Calculated properties

Within ωB97M-V//PBE0-D3(BJ), the gas-phase reaction Ru(dmpd)2 + H2 → Ru(dmpd)H + Hdmpd (dmpd: 2,4-dimethylpentadienyl) (remark: not checked against measurements; the saddle lies below the separated products; oxidative addition wasn't searched) is found to have an apparent enthalpy barrier of the single step at 298 K, relative to infinitely separated reactants of 106.4 kJ/mol, a one-step Gibbs free energy barrier at 298 K and 1 bar relative to the separated reactants of 138 kJ/mol, a one-step Gibbs free energy barrier at 500 K and 1 bar relative to the separated reactants of 161 kJ/mol and a one-step Gibbs free energy barrier at 700 K and 1 bar relative to the separated reactants of 184 kJ/mol.